Computed values

With DFT-r2SCAN, we obtain for Li₂ZnSnSe₄ (#7) (remark: signs depend on the cell's orientation) a piezoelectric coefficient e31 of -0.02 C m⁻², a piezoelectric coefficient e32 of 0.02 C m⁻², a piezoelectric coefficient e33 of 0.01 C m⁻² and a piezoelectric coefficient e35 of 0.08 C m⁻².
Calculations on ZnInAlSe4 (I-4) with r²SCAN+rVV10 and r²SCAN (remark: signs depend on the cell's orientation) yield a piezoelectric coefficient e14 of 0.16 C m⁻², a piezoelectric coefficient e15 of 0.00 C m⁻², a piezoelectric coefficient e31 of 0.00 C m⁻² and a piezoelectric coefficient e36 of 0.19 C m⁻².
Calculations on TlVO₂(SO₄)·3H₂O (#4) with DFT-r2SCAN (remark: signs depend on the cell's orientation) yield a piezoelectric coefficient e34 of -0.02 C m⁻² and a piezoelectric coefficient e36 of 0.13 C m⁻².
With DFT-r2SCAN, we obtain for CdSiAsP (#9) (remark: signs depend on the cell's orientation) a piezoelectric coefficient e31 of 0.08 C m⁻², a piezoelectric coefficient e32 of -0.06 C m⁻², a piezoelectric coefficient e33 of 0.00 C m⁻² and a piezoelectric coefficient e35 of 0.00 C m⁻².